Computed values

PET-OMat-S (machine-learned potential) gives CGe13 (No. 119) a G_H of 44.18 GPa, an E_Hill of 107.1 GPa, a C11 of 126.8 GPa, a C12 of 21.81 GPa, a C13 of 38.87 GPa and a C33 of 106.0 GPa.
SevenNet-0 (machine-learned potential) predicts that KLuO2 (P63/mmc) has a G_H of 49.58 GPa, an E_Hill of 125.7 GPa, a C11 of 201.0 GPa, a C12 of 65.29 GPa, a C13 of 36.17 GPa and a C33 of 150.5 GPa.
DFT-PBEsol gives ordered HgSe0.2Te0.8 (No. 44) a G_H of 14.13 GPa, an E_Hill of 38.24 GPa, a Voigt-Reuss-Hill Poisson ratio ν_VRH of 0.353, a polycrystalline longitudinal elastic wave velocity v_l of 2.799 km/s, a polycrystalline transverse sound velocity of 1.334 km/s and a Debye temperature from elastic constants of 138.8 K.
SevenNet-0 (machine-learned potential) gives BaBO3 (No. 1) a G_H of 18.13 GPa, an E_Hill of 47.23 GPa, a Voigt-Reuss-Hill Poisson ratio ν_VRH of 0.303, a polycrystalline longitudinal elastic wave velocity v_l of 4.029 km/s, a polycrystalline transverse sound velocity of 2.143 km/s and a Debye temperature from elastic constants of 280.0 K.
DFT-PBEsol predicts that silver zinc phosphate (No. 82) has a G_H of 19.31 GPa, an E_Hill of 52.05 GPa, a C11 of 95.59 GPa, a C12 of 69.83 GPa and a C13 of 44.15 GPa.
PET-OMat-S (machine-learned potential) gives LiScC (No. 216) a G_H of 62.16 GPa, an E_Hill of 158.0 GPa, a C11 of 258.4 GPa, a C12 of 42.95 GPa, a C44 of 42.28 GPa and a Voigt-Reuss-Hill Poisson ratio ν_VRH of 0.271.
SevenNet-0 (machine-learned potential) predicts that MoPtNi2 (I4/mmm) (remark: doubtful: it relaxed to a cell whose proportions differ from the given one's by over 8%) has a G_H of 55.75 GPa, an E_Hill of 154.8 GPa, a relative energy vs. the I-4m2 polymorph of -22.10 meV/atom, a Voigt-Reuss-Hill Poisson ratio ν_VRH of 0.388, a polycrystalline longitudinal elastic wave velocity v_l of 4.846 km/s and a polycrystalline transverse sound velocity of 2.071 km/s.
PET-OMat-S (machine-learned potential) gives W2Ge3 (No. 139) a G_H of 65.16 GPa, an E_Hill of 173.7 GPa, a C11 of 260.4 GPa, a C12 of 139.5 GPa, a C13 of 115.7 GPa and a C33 of 300.5 GPa.
PET-MAD-S 1.6 (machine-learned potential) predicts that ordered CdSiAs0.5P1.5 (No. 5) has a G_H of 37.95 GPa, an E_Hill of 97.19 GPa, a Voigt-Reuss-Hill Poisson ratio ν_VRH of 0.281, a polycrystalline longitudinal elastic wave velocity v_l of 5.405 km/s, a polycrystalline transverse sound velocity of 2.985 km/s and a Debye temperature from elastic constants of 354.1 K.
MACE-MPA-0 (machine-learned potential) predicts that Na3SeO4H (P-43m) has a G_H of 8.79 GPa, an E_Hill of 24.35 GPa, a C11 of 41.18 GPa, a C12 of 32.69 GPa, a C44 of 14.23 GPa and a Voigt-Reuss-Hill Poisson ratio ν_VRH of 0.386.
PET-OMat-S (machine-learned potential) gives Na2MnSnCl6 (No. 146) a G_H of 9.87 GPa, an E_Hill of 26.42 GPa, a C11 of 40.85 GPa, a C12 of 20.74 GPa, a C13 of 21.23 GPa and a C33 of 37.41 GPa.
PET-OMat-S (machine-learned potential) gives Ca2ZnNi2 (Immm) a G_H of 29.67 GPa, an E_Hill of 76.57 GPa, a Voigt-Reuss-Hill Poisson ratio ν_VRH of 0.290, a polycrystalline longitudinal elastic wave velocity v_l of 4.701 km/s, a polycrystalline transverse sound velocity of 2.555 km/s and a Debye temperature from elastic constants of 316.9 K.
PET-OMAD-S (machine-learned potential) predicts that ordered Ge0.75Si0.25O2 (No. 65) has a G_H of 140.3 GPa, an E_Hill of 351.4 GPa, a Voigt-Reuss-Hill Poisson ratio ν_VRH of 0.253, a polycrystalline longitudinal elastic wave velocity v_l of 8.589 km/s, a polycrystalline transverse sound velocity of 4.942 km/s and a Debye temperature from elastic constants of 785.2 K.
SevenNet-0 (machine-learned potential) gives HfTaMo2 (No. 225) a G_H of 15.70 GPa, an E_Hill of 45.85 GPa, a C11 of 244.8 GPa, a C12 of 163.6 GPa, a C44 of 7.26 GPa and a Voigt-Reuss-Hill Poisson ratio ν_VRH of 0.460.
PET-OMat-S (machine-learned potential) gives Mg4CuZn (No. 97) a G_H of 19.19 GPa, an E_Hill of 50.96 GPa, a C11 of 63.89 GPa, a C12 of 54.24 GPa, a C13 of 30.77 GPa and a C33 of 84.33 GPa.
MACE-MPA-0 (machine-learned potential) predicts that ordered Ba0.5Ca0.5SO4 (No. 148) has a G_H of 23.54 GPa, an E_Hill of 59.78 GPa, a C11 of 77.47 GPa, a C12 of 30.04 GPa, a C13 of 30.99 GPa and a C33 of 55.16 GPa.